According to HSE06//r2SCAN+rVV10, the reaction O(surface) + F2(g) → 2 F(surface) + 1/2 O2(g) on pristine monoclinic HfO<sub>2</sub>(-111) slab after swapping 10.7 O atoms per nm² for 2 F atoms each (surface unit cell of 1.31 nm²) (remark: not checked against measurements; a rebuilt layer, which a real surface needn't reach) has an average ΔE of reaction over the coverage range from zero to the present coverage of -4.64 eV.